* Al₃Pd₅ (P6₃/mcm, #193), neutral missing aluminum atom (V_Al), 32-atom host supercell: rSCAN mean density of states in a window of roughly ±0.4 eV centred on EF 0.364 states/eV per atom
* NiAg3In6 (P3m1): r2SCAN meta-GGA mean density of states in a window of roughly ±0.4 eV centred on EF 0.345 states/eV per atom
* Pd₅S₂ (P-1, #2): MS-B86bl mean density of states in a window of roughly ±0.4 eV centred on EF 0.580 states/eV per atom
* Ba2Mg4Sn3Bi (P-4m2), neutral Sn vacancy (5-fold site), 30-atom cell: r2SCAN+SOC (remark: doubtful) mean density of states in a window of roughly ±0.4 eV centred on EF 0.277 states/eV per atom
* NiAl (P-3m1), neutral O interstitial, 54-atom cell: DFT (PBEsol) mean density of states in a window of roughly ±0.4 eV centred on EF 1.030 states/eV per atom, spin polarization P close to the Fermi level -22.56 %, total spin magnetic moment of the cell 5.898 Bohr magnetons, largest on-site spin moment 0.450 Bohr magnetons
* Ca₂Pd₃Sb₄Ti (C222, #21), antimony-site tin (Sn_Sb) (site 1 of 3), 1-in-12 replacement: AM05 mean density of states in a window of roughly ±0.4 eV centred on EF 0.481 states/eV per atom, spin polarization P close to the Fermi level 1.76 %, largest on-site spin moment 0.060 Bohr magnetons
* Si11C (P3m1), B substituting for C, 1 in 4: BEEF-vdW mean density of states in a window of roughly ±0.4 eV centred on EF 0.085 states/eV per atom
* NiZnAl4 (Fddd), Fe substituting for Al, 1 in 16: DFT (PBEsol) mean density of states in a window of roughly ±0.4 eV centred on EF 0.393 states/eV per atom, spin polarization P close to the Fermi level -12.24 %, total spin magnetic moment of the cell 2.54 Bohr magnetons, largest on-site spin moment 2.522 Bohr magnetons
* Mo2AsP2 (Cm): r2SCAN meta-GGA mean density of states in a window of roughly ±0.4 eV centred on EF 0.232 states/eV per atom, alloy formation enthalpy from the P-6m2 parent compounds Mo₂P₃ and Mo₂As₃ 29.21 meV/atom
* AgCl₆PdTl₂ (Fm-3m, #225), thallium-site tin (Sn_Tl), 1-in-8 replacement: r2SCAN+rVV10 mean density of states in a window of roughly ±0.4 eV centred on EF 0.254 states/eV per atom
* La₂Rh₃Si₄Zn (P-4m2, #115), neutral missing zinc atom (V_Zn), 40-atom host supercell: DFT (PBEsol) mean density of states in a window of roughly ±0.4 eV centred on EF 0.639 states/eV per atom
* Cu₅Pt₆ (P1, #1), copper-site zinc (Zn_Cu) (site 4 of 5), 1-in-15 replacement: r2SCAN+rVV10 mean density of states in a window of roughly ±0.4 eV centred on EF 0.660 states/eV per atom
* Al₄PtRh₃ (Im-3m, #229): DFT (PBEsol) mean density of states in a window of roughly ±0.4 eV centred on EF 0.464 states/eV per atom, max. Γ phonon freq. (computed cell) 329.5 cm^-1
* Ag₅CuSc₆ (Immm, #71), neutral oxygen interstitial defect (Oᵢ), 24-atom host supercell: HSEsol mean density of states in a window of roughly ±0.4 eV centred on EF 0.540 states/eV per atom
* In4Ga2N5As (P1), neutral Ga interstitial, 24-atom cell: DFT (PBEsol) (remark: doubtful: a label or description may not fit the structure that was computed) mean density of states in a window of roughly ±0.4 eV centred on EF 0.164 states/eV per atom
* SrIrSi2Ge (Fmm2): SCAN mean density of states in a window of roughly ±0.4 eV centred on EF 0.359 states/eV per atom